Na2LiCoH6 (Fm-3m, No. 225)
functional: HSE06
computed min. direct gap: 4.604 eV

NiSi (Pmmn, No. 59)
functional: HSEsol
computed E_gap: 0.00 eV
experiment: NiSi (Pnma): band gap 0 eV (metallic, no gap)

In3Ga4P3As4 (R3m, No. 160)
functional: TM
remark: doubtful: it includes the strain energy of another functional's geometry
formation energy: -0.22 eV per atom

AlGaB4 (Fmm2, No. 42)
functional: HSE06
average DOS within approximately ±0.4 eV of the Fermi level: 0.118 states/eV per atom